(110)-oriented Ir₄Rh₅Ni surface (space group P4/mmm, no. 123), 5.7 Å slab
functional: r2SCAN meta-GGA
total magnetic moment per atom: 0.1 μB/atom

(001)-oriented BiSO₃F surface (space group P2₁/m, no. 11), 12.9 Å slab
functional: DFT (PBEsol)
electron affinity (EA): 3.7 eV

CuCN₂ (copper carbodiimide) (space group Cmcm, no. 63)
functional: DFT-LDA
remark: doubtful
density of states within about 0.4 eV of the Fermi energy: 0.358 states/eV per atom

Fe3Ir (space group Pmmn), (100) surface, 8.0 Å film
functional: DFT (PBEsol)
remark: doubtful
vacuum work function: 5.2 eV

Ba₂Sr₂Pd₂Au (space group R3m, no. 160)
functional: r2SCAN meta-GGA
density: 6.316 g/cm³
average nearest-neighbour interatomic distance: 3.299 Å
lattice constant a: 5.403 Å
cell parameter along the c axis: 26.82 Å
mean separation ⟨d⟩ between strontium and its 5 closest neighbors: 3.312 Å
mean separation ⟨d⟩ between barium and its 5 closest neighbors: 3.319 Å

RuZn₄ (space group I4/m, no. 87), Cd-on-Zn substitution (CdZn), 1 out of 20
functional: DFT (PBEsol)
substitutional energy: 0.6 eV

ordered ZnS₀.₂₅Te₀.₁₂₅Se₀.₆₂₅ (space group Pm, no. 6)
functional: GW (G0W0 from PBE)
median of the energy distribution of optical transitions: 6.481 eV

(112̄0)-oriented BaNi₂Ge surface (space group R3̄m, no. 166), 8.2 Å slab
functional: vdW-DF
remark: doubtful
density of states within about 0.2 eV of the Fermi energy: 0.829 states/eV per atom